DFT results

GaTlSe2 (#140)
functional: r²SCAN+rVV10
rms displacement along one axis at 0 K (Tl): 0.052 Å
rms displacement along one axis at 0 K (Ga): 0.046 Å
rms displacement along one axis at 0 K (Se): 0.046 Å

NiPtB2O6 (#148), at 300 K
functional: r²SCAN+U
cubic forces at classical thermal displacements percent of harmonic: 12
four phonon percent of heat carrying phonons scattering: 3
tunnelling percent of conductivity: 1

pyroxene MnNaGe2O6
functional: HSE06
electronic permittivity: 3.54
refractive index: 1.88
birefringence: 0.132
reflectance below the gap: 0.093
electronic polarisability: 12.7 Å³ per formula unit

Mg2SrBa3Si4O14 (#8), at 600 K
functional: r2SCAN
lattice thermal conductivity (a): 2.0 W/(m K)
lattice thermal conductivity (b): 2.0 W/(m K)
lattice thermal conductivity (c): 1.2 W/(m K)

SnO5S (#15)
functional: HSE06
electronic permittivity: 2.81
refractive index: 1.68
birefringence: 0.066
reflectance below the gap: 0.064
electronic polarisability: 8.30 Å³ per formula unit

Ga5Zr3 (#63)
functional: r2SCAN
resistivity at 300 K: 40.0 μΩ cm

Sc2CaTe4 (#10)
functional: r²SCAN+rVV10
vibrational free energy (50 K): 24 meV/atom
vibrational free energy (100 K): 18 meV/atom
vibrational free energy (200 K): -6 meV/atom
vibrational free energy (298 K): -42 meV/atom
vibrational free energy (600 K): -196 meV/atom
vibrational free energy (1000 K): -459 meV/atom

Tl4O3 (#11)
functional: HSE06 with spin–orbit coupling
undoped conductivity over relaxation time (best conducting, 600 K): 7.8e-05 ×10¹⁸ per Ω m s
undoped conductivity over relaxation time (best conducting, 900 K): 0.0072 ×10¹⁸ per Ω m s
undoped conductivity over relaxation time (second, 600 K): 5.6e-05 ×10¹⁸ per Ω m s
undoped conductivity over relaxation time (second, 900 K): 0.0051 ×10¹⁸ per Ω m s
undoped conductivity over relaxation time (third, 600 K): 5e-05 ×10¹⁸ per Ω m s
undoped conductivity over relaxation time (third, 900 K): 0.0050 ×10¹⁸ per Ω m s

CaO2 (#33)
functional: r2SCAN
mean phonon frequency (Ca): 233 cm-1
mean phonon frequency (O): 384 cm-1

HgAg2GeTe3Se (#8), hole carriers
functional: r²SCAN with spin–orbit coupling
remark: The undoped crystal's own electrons and holes change the coefficient by 10 μV/K or more up to 10¹⁸ per cm³ at 300 K, up to 10¹⁹ at 600 K and up to 10²⁰ at 900 K, and the second set's often at heavier doping and lower temperature too. Those values, of which some even have their sign reversed, hang on the gap, and on giving electrons and holes the same relaxation time. r2SCAN usually makes a gap too narrow. HSE06 gives these bands a gap of 0.38 eV
Seebeck coefficient at 900 K (doping 1e+18 per cm³): -89 μV/K
Seebeck coefficient at 900 K (doping 1e+19 per cm³): -45 μV/K
Seebeck coefficient at 900 K (doping 1e+20 per cm³): 183 μV/K
Seebeck coefficient at 900 K (doping 1e+21 per cm³): 118 μV/K

Gd2BaO4 (#62), at 300 K
functional: r2SCAN
median speed (heat carriers along the best direction): 1.9 km/s
median lifetime (heat carriers along the best direction): 6.0 ps

InGeF7 (#4), at 600 K
functional: r2SCAN
lattice thermal conductivity (a): 1.3 W/(m K)
lattice thermal conductivity (b): 1.8 W/(m K)
lattice thermal conductivity (c): 1.2 W/(m K)